Formula & Space group & Method & Result & experiment \\
\hline
IrNi intermetallic & I4$_{1}$/amd & SevenNet-0 (machine-learned potential) & second-order elastic constant C$_{44}$ 91.62 GPa; VRH Poisson's ratio 0.412; v$_{L}$ (polycrystal) 4.612 km/s; polycrystalline shear wave velocity 1.782 km/s; Θ$_{D}$ (elastic) 257.9 K & - \\
Cu5Al2Si & I4/mmm & MACE-MPA-0 (machine-learned potential) & second-order elastic constant C$_{44}$ 55.95 GPa; VRH Poisson's ratio 0.353; v$_{L}$ (polycrystal) 5.316 km/s; polycrystalline shear wave velocity 2.535 km/s; Θ$_{D}$ (elastic) 364.5 K & - \\
palladium phosphide (Pd$_{4}$P) & I4$_{1}$/a & MACE-MPA-0 (machine-learned potential) & second-order elastic constant C$_{44}$ 38.26 GPa; VRH Poisson's ratio 0.386; v$_{L}$ (polycrystal) 4.378 km/s; polycrystalline shear wave velocity 1.889 km/s; Θ$_{D}$ (elastic) 256.5 K & Pd4P (amorphous): Poisson's ratio 0.416, longitudinal speed of sound 4.3 km/s (ultrasonic), transverse speed of sound 1.63 km/s (ultrasonic) \\
Hf$_{2}$CN$_{4}$ & P-3m1 & SevenNet-0 (machine-learned potential) & second-order elastic constant C$_{44}$ 12.67 GPa; VRH Poisson's ratio 0.406; v$_{L}$ (polycrystal) 4.968 km/s; polycrystalline shear wave velocity 1.974 km/s; Θ$_{D}$ (elastic) 288.7 K & - \\
hafnium vanadium arsenide (Hf$_{6}$VAs$_{2}$) & P-62m & PET-MAD-S 1.6 (machine-learned potential) & second-order elastic constant C$_{44}$ 88.29 GPa; VRH Poisson's ratio 0.290; v$_{L}$ (polycrystal) 4.130 km/s; polycrystalline shear wave velocity 2.246 km/s; Θ$_{D}$ (elastic) 278.9 K & - \\
Rb$_{2}$SiH$_{5}$F & I4mm & PET-MAD-S 1.6+D3(BJ) (machine-learned potential) & second-order elastic constant C$_{44}$ 8.71 GPa; VRH Poisson's ratio 0.281; v$_{L}$ (polycrystal) 3.477 km/s; polycrystalline shear wave velocity 1.921 km/s; Θ$_{D}$ (elastic) 258.9 K & - \\
strontium yttrium selenide (SrY$_{4}$Se$_{5}$) & R-3m & PET-OMAD-S (machine-learned potential) & second-order elastic constant C$_{44}$ 58.34 GPa; VRH Poisson's ratio 0.316 & - \\
LiHg2GaTe4 & I-42m & PBEsol+D3(BJ) & second-order elastic constant C$_{44}$ 20.78 GPa; VRH Poisson's ratio 0.358; v$_{L}$ (polycrystal) 2.961 km/s; polycrystalline shear wave velocity 1.392 km/s; Θ$_{D}$ (elastic) 148.6 K & - \\